## 3C-SiC:B ([B] = 10^19 cm⁻³, growth temperature 1800 °C, anion share 0.9)
VASP (PBEsol with hybrid band edges) results
log10 hole carrier concentration (cm-3): 18.49
log10 of the compensating charge concentration in cm⁻³: 17.14
log10 dopant solubility [cm^-3]: 18.82
supersaturation (μ − μ_sat): 0.0956 eV